First-principles data

When CH₄N₂Se (space group Pmc2₁, #26) (shear strain of +5.4% between the [100] and [001] directions) is calculated with HSE06+D3, the effective mass of electrons is 1.82 m0.
When brookite TiO2 (space group Pbca) (+6.75% shear strain between [010] and [001]) is calculated with r²SCAN, the effective mass of electrons is 1.97 m0. As measured, unstrained TiO2 (anatase, I41/amd) has an electron mass of 1 m_e (single crystal).
We ran r2SCAN+SOC on Au1 I4 Li3 (space group Amm2, #38) and found that its effective mass of electrons is 0.26 m0.
When Br1 F6 Na1 (space group R-3m, #166) is calculated with EV93 (remark: doubtful), the effective mass of electrons is 2.84 m0.
When Pb5 Sr1 Te6 (space group C2/m, #12) (under biaxial strain of +3% in the (001) plane, other dimensions fixed) is calculated with PBEsol, the effective mass of electrons is 0.18 m0.
We ran mTASK on Na2 Se2 Sr1 (space group P-3m1, #164) (-1% equibiaxial strain in (11-20)) (remark: doubtful) and found that its effective mass of electrons is 0.67 m0.
We ran vdW-DF-C09 on As2 S1 Se2 (space group R-3m, #166) (+2.4% uniaxial strain parallel to [11-20]) and found that its effective mass of electrons is 0.13 m0.
When Ca5 Se6 Sr1 (space group C2/m, #12) is calculated with MGGAC (remark: doubtful), the effective mass of electrons is 0.41 m0.
We ran PBEsol on Ga2 S2 Te1 (space group I4₁md, #109) (-1% equibiaxial strain in (110)) and found that its effective mass of electrons is 0.36 m0.
When Na3 P1 Se4 (space group Pmn2₁, #31) is calculated with HLE17, the effective mass of electrons is 0.86 m0.
When InNbO4 (space group P2/c) (-1% biaxial strain in the (001) plane) is calculated with MGGAC (remark: doubtful), the effective mass of electrons is 1.29 m0.
When FeN3O3Br (space group P63mc) is calculated with vdW-DF-C09 (remark: doubtful), the effective mass of electrons is 7.73 m0.
We ran SCAN+rVV10 on Cu2 Se2 Te1 Ti1 (space group Imm2, #44) and found that its effective mass of electrons is 1.14 m0.
When Ag2 Se1 (space group Pn-3m, #224) is calculated with AM05, the effective mass of electrons is 0.26 m0. When Ag2 Se1 (P212121) is measured, the electron mass is 0.19 m_e (in equilibrium with silver).
We ran PBEsol on orthorhombic ZnGeN₂ (space group Pna2₁, #33) and found that its effective mass of electrons is 0.18 m0.
When CS2 (space group P42/mnm) is calculated with r2SCAN+D3(BJ) (remark: doubtful), the effective mass of electrons is 1.51 m0.